Calculated properties

Ni4CuSe8 (nickel copper selenide) in F-43m, No. 216; r²SCAN+rVV10; volume per atom: 18.8 Å³ per atom